First-principles data

* In6Te3SeS2 (P1): r2SCAN+D3(BJ) average distance between S and its 3 nearest neighbours 2.585 Å